Compound  Symmetry  System  Functional  Result
La₂Pd₄P₃  I4̄m2  -  PBEsol  elastic tensor component C33 237.1 GPa; elastic tensor component C44 45.07 GPa; ν (Hill average) 0.330; polycrystalline longitudinal sound velocity 5.092 km/s; S-wave velocity of the polycrystalline material 2.565 km/s; elastic Debye temperature θD 324.9 K
MgSc₄Ag  P4/mmm  -  HSE12  calculated Eg 0.00 eV
LaRuNAs  P4/nmm  (100) surface, 8.1 Å slab  PBEsol  E_surf 1.37 J/m²
Fe3Pt2Ni5  P2/m  -  PBEsol+DMFT  largest long-lived d-shell local moment in the paramagnetic state 2.446 μB; max. instantaneous d moment 2.708 μB